Compound  Symmetry  System  Method  Remark  Result  expt.
ordered Sr₀.₅Ca₀.₅RuO₃  No. 123  under 8 GPa pressure  HSE  doubtful  magnetic moment per atom 0.40 μB per atom  -
KTaO3  Pm-3m  +1% biaxial strain in the (001) plane  SevenNet-l3i5 (machine-learned potential)  -  frequency of the lowest Γ-point optical mode (negative values denote imaginary frequencies) -151.2 cm^-1  -
ZrMoN2  P-6m2  +1% biaxial strain in the (0001) plane, other dimensions held  GGA-PBEsol  -  mean NN distance 2.193 Å; shortest bond length from Zr to its first coordination sphere 2.303 Å; largest Zr–ligand distance in the first coordination shell 2.303 Å  -
CdZnS2  P3m1  -  GGA-PBEsol  -  enthalpy of formation -0.69 eV per atom  -
LaScO₃ (lanthanum scandate)  No. 156  -  GGA-PBE  -  electron band mass 1.04 mₑ  -
Au₂WS₄  No. 46  -  rev-vdW-DF2  -  theoretical density 7.412 g/cm3; mean NN distance 2.274 Å; lattice parameter a 7.946 Å; lattice parameter b 7.796 Å; lattice constant c 10.21 Å  -
CeMg  No. 221  -  GGA-PBE  doubtful  DOS near E_F (about ±0.2 eV) 2.839 states/eV per atom  -
ordered PbS₀.₅Te₀.₂₅Se₀.₂₅  No. 6  -  rVV10  -  ⟨d⟩ from the Pb site to its 3 NNs 3.017 Å  -
LiH₂N  No. 56  -  PBE+D3  doubtful: it includes the strain energy of another functional's geometry  enthalpy of formation -0.62 eV per atom  LiH2N (I-4): formation enthalpy = -179.5 kJ/mol (single crystal, 298 K)
TaMoSeTe3  -  sheet, +2% uniaxial strain in its plane, at right angles to a shortest lattice vector, other dimensions held  rev-vdW-DF2  doubtful  vacuum work function 4.98 eV  -
SrTi₂Si₂  No. 99  -  GGA-PBE  -  enthalpy of formation -0.18 eV per atom  -
Bi₂SbFe₃O₉  No. 12  -  PBE+U  -  average volume per atom 12.6 Å^3/atom  -
Cr₂CGe  No. 194  at the lattice parameters of Ti₂CGe  GGA-PBEsol  -  magnetic moment per atom 0.58 μB per atom  -
Ge₂Si  No. 119  +2% biaxial strain parallel to (110)  GW (G0W0 from PBE)  -  calculated direct gap E_g,dir 0.994 eV  -
GeSi₁₁  No. 25  -  PET-OMAD-S (machine-learned potential)  -  enthalpy of formation 0.00 eV per atom  -
Ca₃Al  No. 225  -  r²SCAN  -  DOS near E_F (about ±0.2 eV) 0.691 states/eV per atom; average Fermi velocity 4.058 10⁵ m/s  -